Calculations on R-3m Sb(0001) on F-43m ZnS(110) with r2SCAN+rVV10 with HSE06 band edges (remark: this method failed a lab check: a barrier's change between two metals on one substrate) yield a Schottky barrier Φn of 1.46 eV and a Schottky barrier Φp of 1.94 eV. With r2SCAN with HSE06 band edges, we obtain for the Mo/InGaAs2(001) interface (remark: this method failed a lab check: a barrier's change between two contacts on one III–V crystal; this method failed a lab check: a barrier's change between two nitrides or other such compounds on Si or Ge) a Schottky barrier Φn of 0.0304 eV and a Schottky barrier Φp of 0.489 eV. Calculations on the W(111)/1L WSe2 junction with r2SCAN+rVV10 with HSE06 band edges (remark: this method failed a lab check: a barrier's change between two contacts, against spectra) yield a Schottky barrier Φn of 0.684 eV and a Schottky barrier Φp of 1.07 eV. With r2SCAN+rVV10 with HSE06 band edges, we obtain for a HfMo2(110)/rhombohedral LaAlO3(11-20) Schottky contact (remark: this method failed a lab check: a barrier's change between two metals on one substrate) a Schottky barrier Φn of 1.31 eV and a Schottky barrier Φp of 3.93 eV. With r2SCAN+rVV10 with HSE06 band edges, we obtain for Im-3m W(110) on C2/m ZnV2O6(201) (remark: this method failed a lab check: a barrier's change between two metals on one substrate) a Schottky barrier Φn of 0.436 eV and a Schottky barrier Φp of 3.15 eV. Calculations on Fm-3m TiN(100) on Pm-3m RbCaF3(100) with r2SCAN+rVV10 with HSE06 band edges (remark: this method failed a lab check: a barrier's change between two metals on one substrate) yield a Schottky barrier Φn of 1.31 eV and a Schottky barrier Φp of 7.41 eV. Calculations on a ThSe(100)/6H SiC(10-10) Schottky contact with r2SCAN+rVV10 with HSE06 band edges (remark: this method failed a lab check: a barrier's change between two metals on one substrate) yield a Schottky barrier Φn of 1.64 eV and a Schottky barrier Φp of 1.28 eV. With r2SCAN+rVV10 with HSE06 band edges, we obtain for a TaTe4(100)/monoclinic HfO2(11-1) Schottky contact (remark: this method failed a lab check: a barrier's change between two metals on one substrate) a Schottky barrier Φn of 3.17 eV and a Schottky barrier Φp of 2.50 eV.